Calculated properties

[r²SCAN+SOC] FeSi4P4 (P1), holes (remark: The undoped crystal's own electrons and holes change the coefficient by 10 μV/K or more up to 10¹⁸ per cm³ at 900 K, and the second set's often at heavier doping and lower temperature too. Those values hang on the gap, and on giving electrons and holes the same relaxation time. r2SCAN usually makes a gap too narrow. HSE06 gives these bands a gap of 1.76 eV): thermopower at 300 K for a doping level of 1e+18 cm⁻³ = 674 μV/K, thermopower at 300 K for a doping level of 1e+19 cm⁻³ = 477 μV/K, thermopower at 300 K for a doping level of 1e+20 cm⁻³ = 292 μV/K, thermopower at 300 K for a doping level of 1e+21 cm⁻³ = 148 μV/K
[HSE06+SOC] Ca2ZnSi2O7 (P-421m), electrons: thermopower at 300 K for a doping level of 1e+18 cm⁻³ = -397 μV/K, thermopower at 300 K for a doping level of 1e+19 cm⁻³ = -206 μV/K, thermopower at 300 K for a doping level of 1e+20 cm⁻³ = -65 μV/K
[r²SCAN+SOC] Hg₂MgTe₃ (#36), mobile electrons (remark: The undoped crystal's own electrons and holes change the coefficient by 10 μV/K or more up to 10¹⁸ per cm³ at 900 K, and the second set's often at heavier doping and lower temperature too. Those values hang on the gap, and on giving electrons and holes the same relaxation time. r2SCAN usually makes a gap too narrow. HSE06 gives these bands a gap of 0.83 eV): thermopower at 300 K for a doping level of 1e+18 cm⁻³ = -170 μV/K, thermopower at 300 K for a doping level of 1e+19 cm⁻³ = -56 μV/K
[r²SCAN+SOC] CaSrBa₂Sb₂O (#71), p-type transport (remark: The undoped crystal's own electrons and holes change the coefficient by 10 μV/K or more up to 10¹⁹ per cm³ at 900 K, and the second set's often at heavier doping and lower temperature too. Those values hang on the gap, and on giving electrons and holes the same relaxation time. r2SCAN usually makes a gap too narrow. HSE06 gives these bands a gap of 0.76 eV): thermopower at 300 K for a doping level of 1e+18 cm⁻³ = 378 μV/K, thermopower at 300 K for a doping level of 1e+19 cm⁻³ = 194 μV/K, thermopower at 300 K for a doping level of 1e+20 cm⁻³ = 60 μV/K, thermopower at 300 K for a doping level of 1e+21 cm⁻³ = 21 μV/K
[HSE06+SOC] wurtzite ZnSe (P63mc), holes: thermopower at 300 K for a doping level of 1e+18 cm⁻³ = 469 μV/K, thermopower at 300 K for a doping level of 1e+19 cm⁻³ = 282 μV/K, thermopower at 300 K for a doping level of 1e+20 cm⁻³ = 131 μV/K, thermopower at 300 K for a doping level of 1e+21 cm⁻³ = 37 μV/K
[r²SCAN+SOC] NaH₄PO₈S (#4), p-type transport (remark: The holes are so heavy that they may hop rather than move in bands, which the calculation assumes): thermopower at 300 K for a doping level of 1e+18 cm⁻³ = 805 μV/K, thermopower at 300 K for a doping level of 1e+19 cm⁻³ = 606 μV/K, thermopower at 300 K for a doping level of 1e+20 cm⁻³ = 408 μV/K, thermopower at 300 K for a doping level of 1e+21 cm⁻³ = 209 μV/K
[r²SCAN+SOC] C26H32N4O8Zn (P-1), holes (remark: The holes are so heavy that they may hop rather than move in bands, which the calculation assumes): thermopower at 300 K for a doping level of 1e+18 cm⁻³ = 696 μV/K, thermopower at 300 K for a doping level of 1e+19 cm⁻³ = 497 μV/K, thermopower at 300 K for a doping level of 1e+20 cm⁻³ = 297 μV/K, thermopower at 300 K for a doping level of 1e+21 cm⁻³ = 71 μV/K
[HSE06+SOC] Y₂CaS₄ (#62), mobile electrons: thermopower at 300 K for a doping level of 1e+18 cm⁻³ = -421 μV/K, thermopower at 300 K for a doping level of 1e+19 cm⁻³ = -229 μV/K, thermopower at 300 K for a doping level of 1e+20 cm⁻³ = -77 μV/K
[HSE06+SOC] HgAg₂SiTe₃Se (#8), mobile electrons: thermopower at 300 K for a doping level of 1e+18 cm⁻³ = -293 μV/K, thermopower at 300 K for a doping level of 1e+19 cm⁻³ = -144 μV/K, thermopower at 300 K for a doping level of 1e+20 cm⁻³ = -70 μV/K
[r²SCAN+SOC] AlBiF₆ (#148), p-type transport (remark: The holes are so heavy that they may hop rather than move in bands, which the calculation assumes): thermopower at 300 K for a doping level of 1e+18 cm⁻³ = 761 μV/K, thermopower at 300 K for a doping level of 1e+19 cm⁻³ = 563 μV/K, thermopower at 300 K for a doping level of 1e+20 cm⁻³ = 365 μV/K, thermopower at 300 K for a doping level of 1e+21 cm⁻³ = 172 μV/K
[HSE06+SOC] AlPt₂Hf₂Sb (#122), mobile electrons: thermopower at 300 K for a doping level of 1e+18 cm⁻³ = -484 μV/K, thermopower at 300 K for a doping level of 1e+19 cm⁻³ = -293 μV/K, thermopower at 300 K for a doping level of 1e+20 cm⁻³ = -153 μV/K, thermopower at 300 K for a doping level of 1e+21 cm⁻³ = -49 μV/K
[HSE06+SOC] ZrTe₃ (zirconium tritelluride) (#11), p-type transport: thermopower at 300 K for a doping level of 1e+18 cm⁻³ = -22 μV/K, thermopower at 300 K for a doping level of 1e+19 cm⁻³ = -22 μV/K, thermopower at 300 K for a doping level of 1e+20 cm⁻³ = -24 μV/K, thermopower at 300 K for a doping level of 1e+21 cm⁻³ = -39 μV/K